At the ωB97M-V//ωB97X-D3(BJ) level, the gas-phase dissociative ionization e⁻ + GeF4(thf) → GeF4 + THF⁺ + 2 e⁻ (thf: tetrahydrofuran) (remark: not checked against measurements) shows a thermochemical threshold Eth(0 K) of 9.85 eV.

At the HSE06 + Boltzmann transport with a constant mean free path level, SrHg intermetallic (space group Pm-3m, #221) (cell and coordinates from the r²SCAN meta-GGA) (remark: the same calculation in r2SCAN missed its lab check) shows an apparent carrier density 1/(e·abs(⟨RH⟩)) at 295 K of 10.8 ×10²² cm⁻³ and a μH(295 K) per nm of mean free path of 0.427 cm² V⁻¹ s⁻¹.

At the rev-vdW-DF2//r²SCAN+rVV10 level, HfCp2Cl2 adsorbed on hydroxylated monoclinic ZrO2(-111), with 4.5 bridging OH per nm² (molecular adsorbate, areal density 0.75 nm⁻²) (remark: not checked against measurements; partly dissociated, with a bond stretched by over 18%; at best metastable, as a reacted form is lower in r2SCAN+rVV10; a bond of the surface opens) shows an E_slab+ads − E_slab − E_ads,free of -1.20 eV.

At the PBEsol on r²SCAN geometries level, an O vacancy (2.0 Å into the monoclinic HfO2(010) from the electrode's outer plane; nearest its centre are Hf at 2.3 Å, Ti at 2.3 Å and Hf at 2.4 Å) in a stack of monoclinic HfO2(010) between TiN(001) electrodes with 3.7 more O per nm² (remark: atoms' shifts narrowly missed their lab check; one small model of the interface; a lower structure may be missing) shows a change in initial-state Hf 4f binding energy caused by the defect at one atom 2.3 Å from its centre of 0.27 eV, a change in initial-state Ti 2p binding energy caused by the defect at one atom 2.3 Å from its centre of -0.63 eV, a change in initial-state Hf 4f binding energy caused by the defect at one atom 2.4 Å from its centre of 0.00 eV, a change in initial-state O 1s binding energy caused by the defect at one atom 2.4 Å from its centre of 0.10 eV, a change in initial-state O 1s binding energy caused by the defect at one atom 2.5 Å from its centre of 0.39 eV and a defect-induced initial-state O 1s binding-energy shift averaged over 2 atoms 2.7 Å from the defect center of 0.17 eV.